| Formula | Space group | Case | Method | Remark | Result | measured |
|---|---|---|---|---|---|---|
| intermetallic Ta10Nb | - | (001)-cut slab, about 7 Å thick ({510} on the underlying cubic axes), with V for the outermost Ta | vdW-DF3-opt1 | - | near-Fermi-level density of states (DOS, window half-width ≈ 0.2 eV) 1.141 states/eV per atom | - |
| TaMo3Rh2Co2 | Fmm2 | - | PET-OMat-S (machine-learned potential) | - | heat of formation -0.12 eV/atom | - |
| Y2AuCuSi2 (yttrium gold copper silicide) | No. 187 | platinum substitutional on copper (Pt_{Cu}), 1 in 4 | SOGGA | - | near-Fermi-level density of states (DOS, window half-width ≈ 0.4 eV) 0.443 states/eV per atom | - |
| intermetallic Cu8Sn3 | No. 12 | - | r²SCAN+rVV10 | - | mean atomic volume 14.2 Å³/atom | - |
| CdAt2 | No. 166 | nanosheet, 2 layers | LAK | - | calculated Eg 2.04 eV | - |
| Ag2Co2TeO6 | No. 12 | - | DFT-HSE06 | - | calculated Eg 2.10 eV | - |
| ZrTi2MoN2 (zirconium titanium molybdenum nitride) | No. 10 | boron substitutional on nitrogen (B_{N}) (next to 4 Ti and 2 Zr), 1 in 8 | DFT-PBEsol | - | substitution energy 3.68 eV | - |
| Na3LiWO5 (sodium lithium tungsten oxide) | No. 2 | (010) facet, 11.4 Å film | DFT-HSE06 | - | CBM depth below vacuum 1.10 eV | - |
| beta-TiCu4 | - | - | HISS | - | calculated Eg 0.00 eV | - |
| α-Rb2Te(010) surface | No. 62 | 11.0 Å film | DFT-PBEsol | - | VBM depth below vacuum 3.28 eV | Rb2Te (phase not stated): ionisation energy 3.7 eV (photoemission threshold) |
| Pt3Sn2SeS9 | No. 8 | - | r²SCAN+D3(BJ) | - | mean atomic volume 20.8 Å³/atom | - |
| intermetallic Ni4CuAuAl10 | No. 5 | - | DFT-PBEsol | - | mean atomic volume 13.6 Å³/atom | - |
| HfTi3As2P2(11-20) surface | No. 156 | 5.3 Å film | DFT-r2SCAN | - | near-Fermi-level density of states (DOS, window half-width ≈ 0.2 eV) 0.480 states/eV per atom | - |
| intermetallic RbKMg2Bi2 | No. 99 | - | DFT-PBEsol | - | calculated Eg 0.39 eV | - |
| CaAgF3 (calcium silver fluoride) | No. 161 | (11-20) facet, 5.9 Å film | DFT-r2SCAN | - | surface energy γ 0.45 J m-2 | - |
| intermetallic V2Ir3Al | No. 123 | tin substitutional on aluminum (Sn_{Al}), 1 in 4 | DFT-HSE06 | - | near-Fermi-level density of states (DOS, window half-width ≈ 0.4 eV) 0.569 states/eV per atom | - |
| Sr2Ti2O5 | P4/mmm | neutral O vacancy (site 1 of 2), 36-atom cell, from the pure elements | DFT-PBEsol | doubtful: the cell isn't fully relaxed | energy of formation 5.27 eV | - |
| intermetallic InGa2Sn(100) surface | No. 129 | 7.4 Å film | TM | - | workfunction 3.99 eV | - |
| FeAl6Ge2 (iron aluminum germanide) | No. 189 | - | PET-OMat-S (machine-learned potential) | - | lowest optical-branch frequency at the BZ center (negative for an imaginary mode) 68.40 1/cm | - |
| intermetallic MoCuAl4(101) surface | No. 123 | 16.9 Å film | DFT-HSE06 | - | calculated Eg 0.00 eV | - |
| In2GaAl4P7 (indium gallium aluminum phosphide) | No. 44 | lead substitutional on indium (Pb_{In}), 1 in 4 | DFT (LDA) | - | calculated HOMO-LUMO gap 0.000 eV | - |
| BaCuCrTeS2 | No. 11 | - | PBE0 | - | magnetic moment 0.50 Bohr magnetons per atom | - |
| Na2AuSb | Cmcm | Ge substituting for Sb, 12.5% Ge | DFT-HSE06 | - | calculated max. energy gap near EF 0.355 eV; calculated HOMO-LUMO gap 0.000 eV | - |
| Hf2WTiO8 | Immm | - | SevenNet-l3i5 (machine-learned potential) | without LO-TO splitting | highest Γ-point phonon frequency 722 1/cm | - |